DFT results

With r2SCAN+rVV10, we obtain for MgCd2Se2S (space group Cmc2_1) a formation enthalpy of -1.0 eV per atom.